Simulation summary

Sr-Ag-Bi compound SrAgBi (P6_3/mmc, hexagonal), (10-10) surface plane, a half-occupied layer of Sr termination above AgBi by r²SCAN+rVV10 → specific surface energy 0.98 J/m^2
Yb-Mn-Al compound YbMn4Al8 (I4/mmm, tetragonal), (110) surface plane, a half-occupied layer of Mn termination above 2 Al by r2SCAN meta-GGA → direction-averaged surface stress (tensile positive) 0.9 N/m